{"formula": "β-Si₃N₄(0001) terminated with 6.0 Cl/nm² and 6.0 NH/nm²", "case": "HfCl4 adsorbed, 1.50 nm² of surface per supercell", "xc": "r2SCAN+rVV10", "shortest Cl(molecule)–Cl(surface) distance [Å]": 3.65, "net charge of the adsorbed molecule by Bader charge analysis [e]": 0.01}